Calculated properties

We ran PBEsol on HSE06 geometries on an O vacancy with 2 N in place of 2 O beside it (charge 0; 0.7 Å into the amorphous Al2O3 from the interface; nearest its centre are N at 1.0 Å, Al at 1.3 Å and Al at 1.7 Å) in a stack of amorphous Al2O3 on amorphous InGaZn4O7 (remark: atoms' shifts narrowly missed their lab check; one small model of the interface; includes a wider rearrangement of the stack; atoms move off their sites) and found that its defect-induced initial-state Al 2p core-level shift for one atom 1.3 Å from the defect center is -0.53 eV, its defect-induced initial-state Al 2p core-level shift for one atom 1.7 Å from the defect center is 0.49 eV, its defect-induced Zn 2p XPS binding energy shift in the initial-state approximation for the one atom of the lower-valued of 2 types located 2.4 Å from the center of the defect is 0.59 eV, its defect-induced ΔE_B(Zn 2p) (initial state, one atom 2.4 Å from the defect center, higher of 2 distinct values there) is 0.97 eV, its defect-induced initial-state O 1s core-level shift for one atom 2.6 Å from the defect center is 0.34 eV and its defect-induced O 1s XPS binding energy shift in the initial-state approximation for the one atom of the lower-valued of 2 types located 2.8 Å from the center of the defect is 0.15 eV. When an O vacancy (charge 0; 2.0 Å into the amorphous Al2O3 from the interface; nearest its centre are Al at 1.6 Å, Al at 1.8 Å and Al at 2.2 Å) in a stack of a-ZrO₂/a-Al₂O₃ stack is calculated with PBEsol on HSE06 geometries (remark: atoms' shifts narrowly missed their lab check; one small model of the interface), the defect-induced initial-state Al 2p core-level shift for one atom 1.6 Å from the defect center is -0.30 eV, the defect-induced initial-state Al 2p core-level shift for one atom 1.8 Å from the defect center is -0.24 eV, the defect-induced initial-state Al 2p core-level shift for one atom 2.2 Å from the defect center is 0.06 eV, the defect-induced initial-state O 1s core-level shift for one atom 2.3 Å from the defect center is 0.23 eV, the defect-induced initial-state O 1s core-level shift for one atom 2.4 Å from the defect center is 0.53 eV and the defect-induced initial-state Zr 3d core-level shift for one atom 2.4 Å from the defect center is -0.14 eV.